Simulation summary

PBEsol run on Zr3B4N [R-3m] finished: elastic shear modulus = 213 GPa, Young's modulus (Y) = 499 GPa
HSE06 run on Mo2ScO6 [#4] (remark: without scattering by spins) finished: lattice thermal conductivity κ_a at 300 K (Boltzmann transport, HSE06 hybrid functional) = 10.48 W/m·K, b-axis lattice thermal conductivity at 300 K (HSE06, phonon BTE) = 9.45 W/m·K, lattice thermal conductivity along the c axis at 300 K (BTE, HSE06) = 8.85 W/m·K, direction-averaged LTC in the isotopically pure limit at 300 K (phonon BTE at the HSE06 level) = 9.71 W/m·K, lattice thermal conductivity along the most conductive direction at 300 K from the Boltzmann transport equation with HSE06 = 10.69 W/m·K
an optimally tuned hybrid with spin-orbit coupling run on ZnCs4Sb2 [#166] finished: calculated energy band gap = 2.02 eV
r2SCAN run on ReScB4 [#55] finished: magnetization M = 0.00 Bohr magnetons per atom